{"compound": "amorphous SiO2 surface at a coverage of 4.1 OH per nm²", "system": "Sb atom (in ClSb; bonded to Cl, and to 2 O of the surface) of the adsorbed product of the step O-H* + O-SbCl2* → (O)2SbCl* + HCl (earlier: SbCl3 binds at O-H and loses Cl as HCl), 0.69 nm⁻² coverage", "method": "r2SCAN+rVV10", "remark": "one small patch, and a learned potential made the glass; the surface is metastable, as it has a lower form; the product may have lower forms", "d(Sb–Cl) [Å]": 2.35, "shortest adsorbate–surface Sb–O distance [Å]": 1.95, "largest Sb(adsorbate)–O(surface) bond distance [Å]": 1.98, "perpendicular height above the outermost heavy atom of the adsorbate-free substrate [Å]": 0.6}